| Crystal | Space group | Functional | Result |
|---|---|---|---|
| AlBa2CaSi2 | Ibam, #72 | r2SCAN meta-GGA | mean Ba spin moment together with the spin it induces in its surroundings 0.40 μ_B |
| MnNb2Pd | P4/mmm, #123 | r2SCAN meta-GGA | mean Mn spin moment together with the spin it induces in its surroundings 3.23 μ_B |
| LiEuBi | Pnma | r2SCAN+U | mean Eu spin moment together with the spin it induces in its surroundings 6.98 μ_B |
| Ti2TaPtN | P4/mmm | r2SCAN meta-GGA | mean Ti spin moment together with the spin it induces in its surroundings 0.48 μ_B |